Simulation summary

Va_Ga^{0} (12-fold site) in triclinic SrZn3Ga9 in P-1, #2 (26-atom supercell, referenced to the pure elements) was studied in r2SCAN+SOC (remark: doubtful: it includes the strain energy of another functional's geometry), where its formation energy equals 0.04 eV. The (1 0 0) facet of tetragonal MgIrZn2 in I-4m2, #119 (5.6 Å slab) was studied in LDA (remark: doubtful: it includes the strain energy of another functional's geometry), where its surface energy equals 1.98 J/m². Va_La^{0} (next to 3 Ge and 3 Te) in triclinic La6Ge2Te3S in P-1, #2 (36-atom simulation cell) was studied in PBEsol, where its density of states within about 0.4 eV of the Fermi level equals 0.421 states/eV per atom. The (1 1 0) facet of cubic LiCaCoH6 in F-43m, #216 (4.7 Å slab) was studied in MACE-MPA-0+D3(BJ) (machine-learned potential), where its surface energy equals 0.82 J/m².